First-principles data

r2SCAN+rVV10 predicts that monoclinic CuF$_3$FeO in P2$_1$ has a lead of parallel spins over the best other order of -83 meV per magnetic atom.